Computed values

Calculations on a C atom occupying an O lattice site in corundum (Al2O3) (defect charge -1, C2 point symmetry) with RPBE at r²SCAN's lattice yield a mean distance from C to 2 Al neighbours (for the defect's C) of 1.875 Å.
Calculations on rutile TiO2 with 3 substitutional Ga_Ti and 1 interstitial Ga in 12 formula units (energetically most favorable arrangement found, stress-free (P1), referred to the ideal rutile cell with a ≤ b) with PBEsol (remark: the same calculation in PBEsol on the r2SCAN+rVV10 structure missed its lab check; the rutile cell can't hold a distortion that may lower it) yield an optical permittivity along a of 5.89, an optical permittivity along b of 5.88 and an optical permittivity along c of 6.91.
Calculations on the short-circuited IrO2(100)/Pca2_1-Hf0.5Zr0.5O2(001)/IrO2(100) heterostructure with each electrode terminated by its O plane (8 cation planes thick, ordered alloy, rutile IrO2 strained to fit the film, abrupt single-domain model, polarization counted from cubic fluorite) with TASK on r²SCAN+rVV10 geometries (remark: the same calculation in r2SCAN+rVV10 missed its lab check; includes any change in the interface's bonding) yield a change in the electron barrier on polarization switching (pointing away from the electrode minus toward it) of 1.90 eV.
Calculations on the gas-phase dissociative ionization e⁻ + Ti(CH2SiMe3)Cl3 → Ti(CH2SiMe3)Cl2⁺ (rearranged) + Cl + 2 e⁻ with r²SCAN-D4//ωB97X-D3(BJ) (remark: not checked against measurements) yield a thermochemical threshold energy at 0 K of 10.94 eV.
With LAK, we obtain for LiCa2Ge3 (Pnnm) (r²SCAN geometry, c < a < b setting) a product ρλ of resistivity and mean free path (constant mean free path, along a) of 75.0 ×10⁻¹⁶ Ω m², a product ρλ of resistivity and mean free path (constant mean free path, along b) of 731 ×10⁻¹⁶ Ω m², a product ρλ of resistivity and mean free path (constant mean free path, along c) of 18.0 ×10⁻¹⁶ Ω m² and a product ρλ of resistivity and mean free path (constant mean free path, from the conductivity's mean over directions) of 42.7 ×10⁻¹⁶ Ω m².
Calculations on the etch step (*O)2(*SiCl)SiCl + HCl(g) → (*O)(*SiCl)SiCl2 + *OH (HCl breaking the Si-O back bond; O inserted in two of its back bonds) on Si(100)-(2×1), with one Cl on each dimer atom (1.18 nm² cell) with r²SCAN+rVV10 yield a length of the new Si-Cl bond in the product of 2.06 Å and a length of the new O-H bond in the product of 0.97 Å.
Calculations on orthorhombic antipolar ZrO2 (space group No. 61, Pbca) containing scandium on 6.25% of its cation sites and charge-balancing oxygen vacancies on 1.56% of its O sites (in-plane lattice fixed to the polar phase's (111) plane at -2% biaxial strain, most stable orientation of this phase, one Zr30Sc2O63 special quasirandom structure) with LDA (remark: not checked against measurements) yield a shortest edge of the pseudocubic cell of 4.960 Å, a middle edge of the pseudocubic cell of 5.007 Å and a longest edge of the pseudocubic cell of 5.159 Å.
With r²SCAN on r²SCAN+rVV10 geometries, we obtain for one H2 molecule in OSG (SiCOH) with a Si-CH2-Si to Si-O-Si ratio of 1:3 (Si32C16O48H32 cell) (bottleneck geometry for a single cell: centre to nearest atom of the empty glass 2.48 Å, ring composition 7 Si and 7 O, shortest guest–glass separation H···O 2.25 Å) (remark: not checked against measurements; the glass is a bond-switching model) a barrier to permeation (highest point of the easiest path through the glass, relative to the free gas) of 0.20 eV and a barrier to diffusion (highest point of the easiest path through the glass, relative to the lowest site) of 0.24 eV.
With r²SCAN-D4/SMD//B3LYP-D4, we obtain for the wet chemical oxidation of the Si-Ge bond in SiGe (cluster model SiH2(OH)-GeH3) by HO2⁻ in water (stepwise oxidation mechanism, 3 additional explicit waters, etchant concentration 1 mol/L) (remark: this method missed its lab check; the change with temperature is unreliable; ωB97M-V's barriers for Ge and SiGe are far above those from measured etch rates) a log10 of the Eyring rate per bond in s⁻¹ (80 °C, 1 mol/L of etchant) of 7.2.
Calculations on the gas-phase dissociation SnH(NMe2)2⁺ → SnH(NMe2)⁺ + NMe2 with ωB97M-V//ωB97X-D3(BJ) (remark: not checked against measurements) yield a dissociation energy at 0 K of 2.37 eV.
Calculations on gaseous Hf(MeCp) (name: (methylcyclopentadienyl)hafnium) with r²SCAN-D4//ωB97X-D3(BJ) (remark: not checked against measurements) yield a vertical ionization energy of 5.84 eV and a vertical electron affinity of 0.40 eV.
Calculations on an O atom (bonded to 2 In, 1 Ga and 1 Zn; 3.05 Å from the defect) at interstitial H (charge -1; as H on metal; nearest metals Zn at 1.6 Å, In at 1.9 Å, Zn at 2.9 Å, In at 3.1 Å and Ga at 3.2 Å) in InGaZnO4 (amorphous, quench rate = 270 K/ps) with HSE06 on r²SCAN geometries (remark: such values missed their lab check; a learned potential made the glass; usually not the lowest form at this charge; the sign means little, as η is near 1) yield a quadrupole coupling C_Q of ¹⁷O of 3.24 MHz.
With HSE06, we obtain for interstitial O near the interface of amorphous Al2O3 on amorphous InGa3Zn2O8 (1.6 Å into the amorphous InGa3Zn2O8 from interface 2, bonded to 1 O at charge +2, bonded to 2 Ga + 1 Zn at charge -2, Fermi level at the VBM of amorphous InGa3Zn2O8, against O2 molecules) (remark: one site in one model; includes a wider rearrangement of the stack; not checked against measurements) a formation energy (charge -1) of 3.07 eV and a formation energy (charge -2) of 4.32 eV.
With r²SCAN+rVV10, we obtain for a shorted capacitor of polar (Pca21) Hf0.5Zr0.5O2 (001) between Pt(111) electrodes (8 cation planes thick, ordered alloy, fcc Pt strained to fit the film, abrupt single-domain model, polarization counted from cubic fluorite, at the interface that the polarization points toward) (remark: not checked against measurements; the electrode is strained by up to 5.7%; an electrode reconstructed) an areal density of contacts from the film's O to the electrode's Pt of 7.6 per nm², a shortest length of contacts from the film's O to the electrode's Pt of 2.16 Å, a mean length of contacts from the film's O to the electrode's Pt of 2.18 Å, an areal density of contacts from the film's Hf to the electrode's Pt of 15.1 per nm², a shortest length of contacts from the film's Hf to the electrode's Pt of 2.93 Å and a mean length of contacts from the film's Hf to the electrode's Pt of 3.02 Å.
With ωB97X-D3(BJ), we obtain for gaseous AsH2(NH2) (name: aminoarsine) a shortest As-H distance (center to ligand) of 1.518 Å, a longest As-H distance (center to ligand) of 1.529 Å, a As-N distance of 1.851 Å, a H-As-H angle of 92 degrees, a smallest H-As-N angle of 96 degrees and a largest H-As-N angle of 101 degrees.
With optB88-vdW//rev-vdW-DF2, we obtain for dissociation of adsorbed SiH2I into SiHI* and H* on Si-terminated Mo5Si3(110) (remark: the same calculation in rev-vdW-DF2 missed its lab check) an activation barrier from the adsorbed reactant of 0.72 eV.
Calculations on interstitial Ar in o-HfO2 (Pca2_1) (at the global minimum of its migration energy profile) with HSE06 (remark: not checked against measurements) yield a relaxation volume (charge 0) of 18.8 Å³.
Calculations on gaseous MoCl3I⁻ (quartet, anion of: trichloroiodomolybdenum) with PBE0-D3(BJ)//ωB97X-D3(BJ) (remark: the doublet is spin-contaminated, so the true gap may differ much) yield an electronic energy of the doublet relative to the quartet of 0.48 eV.
Calculations on gaseous WCl5(NHMe2) (name: pentachloro(dimethylamine)tungsten) with ωB97M-V//ωB97X-D3(BJ) (remark: not checked against measurements) yield a vertical electron affinity of 3.08 eV, an adiabatic electron affinity of 3.37 eV and an anion vertical detachment energy of 3.57 eV.
With scalar-relativistic CCSD(T), we obtain for an isolated neutral Zn–Kr atom pair (classical trajectories on the repulsive branch of the lowest potential curve found, at the stated c.m. energy) (remark: not checked against measurements) a momentum-transfer cross section (at 100 eV) of 3.97 Å², a momentum-transfer cross section (at 300 eV) of 2.43 Å², a momentum-transfer cross section (at 1000 eV) of 1.37 Å² and a momentum-transfer cross section (at 3000 eV) of 0.709 Å².
With B3LYP-D4/C-PCM, we obtain for the aqueous cleavage of the Si-H bond of Si(SiH3)F2-H (a cluster model of silicon) by HF2⁻ (3 further explicit waters, etchant at 1 mol/L, associative path) (remark: this method missed its lab check) a Gibbs energy rise at 25 °C (between the two points that set ωB97M-V's barrier) of 45.6 kJ/mol.
Calculations on Pb dissolved interstitially in a-SiCN:H with 39% H (q = +1, midgap Fermi level, mean over the most stable site in each supercell) with HSE06 on r²SCAN geometries (remark: not checked against measurements; the glass is a bond-switching model; charge or spin leaves the guest in some cells) yield a solution energy (against a free Pb atom) of -0.40 eV.
Calculations on the reaction Mo(CH2CHCHCH2)* → Mo(CH2CHCHCH)* + H* on Mo(110) with harmonic transition-state theory on RPBE//rev-vdW-DF2 yield a log10 of the forward rate constant in s⁻¹ (200 °C) of 7.0, a log10 of the forward rate constant in s⁻¹ (300 °C) of 8.1, a log10 of the forward rate constant in s⁻¹ (400 °C) of 8.9 and a log10 of the backward rate constant in s⁻¹ (300 °C, per site at unit coverages) of 4.6.
Calculations on H2 adsorbed on amorphous TiO2 with 4.1 OH per nm², carrying the product of O-H* + MoF6 → O-MoF5* + HF (with that O pulled off the surface in the product's settled form) (lateral cell area 1.46 nm², under 10 Pa of gas) with transition-state theory on optB88-vdW//r²SCAN+rVV10 (remark: not checked against measurements; one patch of a glass that a learned potential made; the precursor's own reaction is doubtful; the reference surface relaxed to a lower form) yield a log10 of the equilibrium fractional coverage by the intact molecule, ignoring reactions (250 °C) of -6.9.
With DD-r²SCAN, we obtain for a Ge-vacancy complex (Ge_C–V_C) in C (Fd-3m) (N↑ − N↓ equivalent to 1 μB at q = +1 and 2 μB at q = 0) (remark: from an extrapolated curve; such barriers missed their lab check, and real ones can be far lower) a classical capture barrier from the configuration-coordinate curves (hole capture at charge 0) of 0.59 eV.
Calculations on a Cl atom occupying an O lattice site in cubic SrTiO3 with r²SCAN with HSE06 band edges + a hydrogenic model with r²SCAN's band mass (remark: the host's gap is unsure; this method missed its lab check) yield a transition level above valence band (+1/0) of 3.33 eV and a transition level below conduction band (+1/0) of 0.00 eV.
With r²SCAN with a full core hole, we obtain for an O atom (neighbours Ga at 1.88 Å (which has 5 O), In at 2.05 Å (6 O), In at 2.32 Å (7 O)) in a-InGaO (In:Ga = 1:1) (undefected host, quenched structure no. 1, broadening width 1 eV, energies corrected to reproduce the experimental peak in ZnO) (remark: such values missed their lab check; a learned potential made the glass) an onset of the O K-edge absorption (where the cross-section reaches 0.25 Mb) of 531.29 eV, a centroid of the O K-edge absorption (over 528 to 548 eV) of 538.38 eV, a peak energy of the O K-edge absorption (1st of 2 peaks) of 533.2 eV and a peak energy of the O K-edge absorption (2nd of 2 peaks) of 538.5 eV.
With r²SCAN+rVV10, we obtain for a shorted capacitor of tetragonal (P4mm) PbTiO3 (001) between TiN(001) electrodes (16 cation planes thick, ending in TiO2 below and PbO above, rock-salt TiN strained to fit the film, abrupt single-domain model, polarized away from the top interface, planes counted from the interface that the polarization points away from) (remark: not checked against measurements; the electrode is strained by up to 8.1%) a mean cation Bader charge in cation plane 13 of 1.42 e, a mean cation Bader charge in cation plane 14 of 2.26 e, a mean cation Bader charge in cation plane 15 of 1.44 e and a mean cation Bader charge in cation plane 16 of 1.96 e.
Calculations on the gas-phase dissociative electron attachment e⁻ + CF3CH2CH3 → CF3CH2⁻ + CH3 (parent molecule: 1,1,1-trifluoropropane) with PBE0-D3(BJ)//ωB97X-D3(BJ) (remark: not checked against measurements) yield a thermochemical threshold energy at 0 K of 2.56 eV.
With one-shot HSE06 on r²SCAN+rVV10 orbitals and geometries, we obtain for a free-standing (010) film of 4 cation layers cut from non-polar orthorhombic (Pbcn) ZrO2 (indexed on a 5.0 × 5.6 × 5.2 Å cell, bare) (remark: not checked against measurements; the Pbcn crystal isn't quite a minimum; it may have no barrier to the lower form; only metastable; the k-mesh can miss a band edge) an electron affinity (from the bulk band edge, mean of both faces) of -0.41 eV.
With r²SCAN ΔSCF on r²SCAN+rVV10 geometries, we obtain for a Ru atom (in C9H9O3Ru; bonded to 7 C) of the adsorbed product of the step Ru(dmbd)(CO)3 → C9H9O3Ru* + H* (Ru(dmbd)(CO)3 dissociates at a C-H bond of one of the diene's methyls; dmbd = 2,3-dimethylbutadiene) on bare Ru(0001) (coverage 0.99 per nm²) (remark: not checked against measurements; the product may have lower forms; less sure for a transition metal in a compound) an initial-state part of the Ru 3d5/2 shift (relative to Ru bonded to 7 C in gaseous Ru(dmbd)(CO)3, after adding the adsorbate-free surface's work function) of 1.16 eV.
Calculations on a Si atom (bonded to 3 N at 1.76 to 1.82 Å and 1 Si at 2.38 Å; 1.6 Å from the defect's centre; 6.0 Å into the amorphous Si3N4 from the interface) at an N vacancy (charge -1; 4.6 Å into the amorphous Si3N4 from the interface) in a stack of Si3N4 capped with SiO2 with HSE06 (remark: one small model of the interface) yield an intrinsic-atomic-orbital (IAO) charge of Si (ground state) of 1.05 e.